PBEsol on HSE06 geometries run on hexagonal La2O3 (No. 164), (H(i)–Ge(La)) defect complex, charge +1, spin 1/2, about Cs symmetry, nucleus: La with 7 O at 2.34 to 2.66 Å, 3.45 Å from the atom with the most spin (remark: this charge is never the stable one; the isotropic part lacks core polarization) finished: ¹³⁹La isotropic hyperfine coupling constant = 20.1 MHz, lanthanum-139 axial hyperfine parameter b (with A∥ = a + 2b) = 0.55 MHz